Calculated properties

AlSiNSeF₂ (No. 6)
functional: r2SCAN+rVV10
ΔE vs. competing phases: 102 meV per atom
cohesion energy: 5.20 eV/atom

Ga₅ScAs (No. 63)
functional: r²SCAN
net magnetic moment μ: 0.00 Bohr magnetons per atom

BaTiN2 (P4/nmm)
functional: r²SCAN
cell volume per atom: 16.0 Å³ per atom

ordered V₃In₀.₅Ga₀.₅ (No. 123), (001) facet
functional: r²SCAN
remark: may be polar
surface formation energy: 2.08 J m⁻²